DFT results

At the HSE06 on r²SCAN+rVV10 geometries level, a proton sitting on O at the 180° domain wall parallel to (010) in the polar orthorhombic Pca2₁ phase of ZrO2 (with the tetragonal pattern kept and the polar layers in register, charge +1, defect at (0.25, 0.25, 0.25) of the non-polar parent's cell, 4-fold O site, one defect per 54 Å² of wall, wall moving with oxygen staying in its cation tetrahedron) (remark: not checked against measurements) shows a domain-wall motion barrier without the defect, for the same wall area of 0.041 eV.